Simulation summary

Q³ α-cristobalite SiO2(101) surface (4.9 SiOH nm⁻²), band of the Mo-Cl stretch of Cl bonded to Mo (mixed with the Mo-S stretch of SH bonded to Mo; one mode per cell) at the reacting site after the step O-MoOCl3* + H2S → O-MoOCl2(SH)* + HCl (earlier: MoOCl4 binds at O-H and loses Cl as HCl), 1.6 nm² supercell by DFT-PBEsol (remark: not checked against measurements; the product may have lower forms; less sure, as it couples to atoms that were held; rough, from few k-points) → infrared intensity (per cell, summed over both in-plane directions) 160 km/mol
a-InGaZnO4 (6.9 OH/nm²), band of the rock of CH3 bonded to C (the 2nd highest in wavenumber of 3 such; one mode per cell) at the reacting site after the step O-AlMe(OiPr)* + H2O → O-Al(OH)(OiPr)* + CH4 (earlier: AlMe2(OiPr) monomer binds at O-H and loses Me as CH4), 1.2 nm² supercell by DFT-PBEsol (remark: not checked against measurements; one small patch, and a learned potential made the glass; the product may have lower forms; rough, from few k-points) → infrared intensity (per cell, summed over both in-plane directions) 44 km/mol
HfO2(-111) (monoclinic, hydroxylated, terminal OH 2.3/nm², bridging OH 2.3/nm²), band of the C-H stretch of CH3 bonded to Al and Hf (the lower in wavenumber of 2 such; one mode per cell) at the reacting site after the step O-H* + AlMe3 → O-AlMe2* + CH4, 1.3 nm² supercell by rev-vdW-DF2 (remark: not checked against measurements; the product may have lower forms) → infrared intensity (per cell, field normal to the surface) 9.7 km/mol
β-Si3N4(0001) with 6.0 NH2 and 6.0 NH per nm², band of the symmetric C-H stretch of CH2 bonded to two C (mixed with the C-H stretch of CH2 bonded to two C; one mode per cell) at the reacting site after the step Ru(chd)(CO)3 → Ru(chd)(CO)2* + CO (chd = 1,3-cyclohexadiene), 1.5 nm² cell by DFT-PBEsol (remark: not checked against measurements; the product may have lower forms) → infrared intensity (per cell, field normal to the surface) 1.0 km/mol
pristine Si(001)(2×1), band of the symmetric C-H stretch of CH3 bonded to Si (one mode per cell) at the reacting site after the step SiH3CH3(g) → SiH2CH3* + H* (at neighbouring atoms of two dimers in one row (bare Si and bare Ge)), 2.4 nm² supercell by DFT-PBEsol (remark: not checked against measurements; the product may have lower forms) → infrared intensity (per cell, field normal to the surface) 0.1 km/mol
uncovered (110) face of molybdenum, band of the Mo-O stretch of O bonded to C and three Mo (the higher in wavenumber of 2 such; one mode per cell) at the reacting site before the step OMe* → O* + CH3* (earlier: OMe is adsorbed alone), 1.1 nm² supercell by r2SCAN+rVV10 (remark: not checked against measurements) → infrared intensity (per cell, field normal to the surface) 0.0 km/mol
Ge(100)-2×1 saturated with one SH and one H per dimer (SH groups aligned on one side of the row), band of the bend of SH bonded to Ge (mixed with the rock of CH3 bonded to Si; one mode per cell) at the reacting site after the step S-H* + SiMe3(NMe2) → S-SiMe3* + HNMe2, 1.3 nm² supercell by DFT-PBEsol (remark: not checked against measurements; the product may have lower forms) → infrared intensity (per cell, field normal to the surface) 0.3 km/mol
uncovered (111) face of iridium, band of the antisymmetric C-H stretch of CH3 bonded to Si (6 modes per cell) at the reacting site before the step SiMe3* → SiMe2* + Me* (earlier: SiMe3(NMe2) dissociates at its bond to NMe2), 1.0 nm² supercell by r2SCAN+rVV10 (remark: not checked against measurements) → infrared intensity (per cell, field normal to the surface) 24 km/mol